DFT results

Cl substituting for Si at the Σ11 (113)[1-10] symmetric tilt grain boundary in fluorite NiSi2, one solute atom per 0.72 nm²
functional: DFT (r2SCAN)
remark: not checked against measurements
E_seg at the most stable segregation site, relative to a substitutional site in bulk NiSi2 (negative if bound): -1.93 eV

S substituting for Si at the coincidence interface of Si-terminated NiSi2(111) with Ti-terminated TiN(111), substituting for Si 0.6 Å from the interface plane, one solute atom per 0.88 nm², matched at 7:12 surface cells, rotated by 10.9°, TiN strained by -2.8% and -2.8%
functional: DFT (r2SCAN)
remark: not checked against measurements; an idealized interface, with no sites tried inside the TiN
solute binding energy relative to a substitutional site in bulk NiSi2, negative if bound: -1.49 eV